DFT results

We ran HSE on monoclinic Zn$_{8}$CdSe$_{9}$ [Cm] (intermediate pair) and found that its lattice constant a is 7.039 Å, its lattice constant b is 12.19 Å, its lattice constant c is 20.07 Å and its shortest distance between the two Cd atoms is 6.618 Å. When a substitutional magnesium impurity at the vanadium site in rhombohedral barium orthovanadate [R$\bar{3}$m] (substituted fraction x = 1/4) is calculated with GGA-PBEsol, the net spin moment of the cell is 3 μB and the largest spin moment on one atom is 0.694 μB. When monoclinic Y$_{6}$TaNbO$_{14}$ [C2/m] is calculated with HSE, the calculated widest gap near the Fermi level is 4.699 eV and the calculated gap between filled and empty levels is 4.699 eV. When a substitutional tin impurity at the indium site (site 4 of 6) in monoclinic In$_{6}$AlSb$_{7}$ [Cm] (substituted fraction x = 1/18) is calculated with MACE-MPA-0 (machine-learned potential), the substitution energy is 0.5 eV. When orthorhombic CuFe$_{2}$S$_{3}$ [Pnma] is calculated with DFT-LDA, the density of states within about 0.4 eV of the Fermi level is 0.739 states/eV per atom. When a substitutional bismuth impurity at the tellurium site (site 2 of 2) in hexagonal RbTe [P$\bar{6}$2m] (substituted fraction x = 1/18) is calculated with MACE-MPA-0 (machine-learned potential) (remark: doubtful), the substitution energy is 1.4 eV. When the (100) surface of tetragonal MgZrAg [P4/nmm] (thickness t = 11.5 Å) is calculated with rMS-RPBEl, the work function is 3.3 eV. We ran OFR2 on orthorhombic Sc$_{7}$Ga$_{3}$N$_{2}$ [Cmmm] and found that its density of states within about 0.4 eV of the Fermi level is 0.468 states/eV per atom. We ran DSH on a substitutional iron impurity at the germanium site (5-fold site) in tetragonal Ru$_{2}$Ge$_{3}$ (substituted fraction x = 1/24) (remark: doubtful: the moment doesn't fit the electron count, so bands are partly filled on this k-mesh) and found that its calculated gap between filled and empty levels is 0.000 eV, its net spin moment of the cell is 5.25 μB and its largest spin moment on one atom is 4.101 μB. We ran HSE on the (10-10) surface of LiLaAg2P2 [P-3m1] (3.7 Å film) and found that its ionization potential is 3.8 eV. When a neutral cadmium-on-strontium antisite defect in tetragonal Rb$_{2}$SrCdAs$_{2}$ [P$\bar{4}$m2] (24 atoms per supercell, pure elements as reference) is calculated with GGA-PBEsol, the formation energy is 1.5 eV. We ran r2SCAN+D3(BJ) on triclinic Zr$_{2}$TaSe$_{5}$Te [P1] and found that its density of states within about 0.4 eV of the Fermi level is 0.340 states/eV per atom. We ran r²SCAN on a neutral gallium-on-molybdenum antisite defect (site 3 of 3) in trigonal TiMo$_{3}$Ga$_{2}$C$_{2}$ [P3m1] (32 atoms/cell) and found that its mean outward shift of the defect site's first shell of neighbours is 0.012 Å and its largest shift of a host atom is 0.059 Å. When the (11$\bar{2}$0) surface of rhombohedral Sc$_{4}$RhInGa$_{2}$ [R$\bar{3}$m] (thickness t = 11.8 Å) is calculated with r2SCAN+rVV10+SOC (remark: doubtful: it includes the strain energy of another functional's geometry), the surface energy is 1.3 J/m2. We ran CHGNet 0.3.0 (machine-learned potential) on the (0001) surface of trigonal Na$_{3}$ScBr$_{6}$ [P$\bar{3}$1c] (thickness t = 6.5 Å) and found that its surface energy is 0.1 J/m2. We ran r2SCAN+rVV10 on a neutral Cr vacancy in Nb2Cr [I4/mmm] (27-atom cell, Cr-rich) and found that its formation energy is 1.6 eV.